crystal & space group & case & theory & remark & result & measured \\
\hline
Ba2MgS3 & P-3m1 & - & PET-OMat-S (machine-learned potential) & - & Hill-averaged shear modulus GH 19.40 GPa; Hill Young's modulus EH 51.28 GPa; c11 65.05 GPa; c12 42.76 GPa; c13 32.49 GPa; c33 87.27 GPa & - \\
ordered TiMoS0.5Se3.5 & No. 156 & - & r²SCAN+rVV10 & - & D(E) averaged from about 0.4 eV below to about 0.4 eV above EF 0.256 states/eV per atom & - \\
NiCu2 & I4/mmm & -1.6% uniaxial strain along [110] & PBEsol & - & calculated band gap 0.00 eV & - \\
Cu2CdGeSeS3 & P1 & - & r2SCAN & - & calculated density 4.903 g cm⁻³; mean nearest-neighbour (NN) spacing 2.322 Å; length of lattice vector a 5.461 Å; unit-cell parameter b 5.483 Å; c lattice constant 6.703 Å; mean nearest-neighbour (NN) distance of selenium for a coordination number of 4 2.475 Å & - \\
Cu1 Ti3 Zn2 & No. 123 & - & AM05 & - & V/N 14.5 Å³/atom & - \\
Bi1 O6 Sb1 Sr2 & No. 148 & - & PBEsol+U+D3(BJ) & without LO-TO splitting & top zone-centre optical mode 674 1/cm & - \\
Ag2 Cu3 In1 & No. 189 & - & PET-MAD-S 1.6 (machine-learned potential) & - & K0 104 GPa & - \\
α-W & - & uniaxial strain ε = +2.25% along [110] & r2SCAN & - & electron-phonon interaction constant lambda 0.261; electron mean free path at 300 K 18.77 nm & unstrained W (bcc, Im-3m): electron–phonon coupling constant 0.25 \\
cubic double perovskite Sr2AlTaO6 & - & - & LDA & - & formation energy from the elements -3.53 eV per atom & - \\
Cd1 O1 S1 Zn1 & No. 9 & - & HSE06 & - & mean nearest-neighbour (NN) distance of cadmium for a coordination number of 2 2.222 Å; mean nearest-neighbour (NN) distance of zinc for a coordination number of 2 1.989 Å & - \\
Ca1 Cs1 F6 Sc1 & No. 174 & - & HSE06 & - & calculated band gap 8.19 eV & - \\
Co1 Mn1 & No. 51 & +0.5% (001) biaxial strain & MEAM (force field) & - & lowest zone-center optical phonon frequency (negative if imaginary) 124.9 1/cm & - \\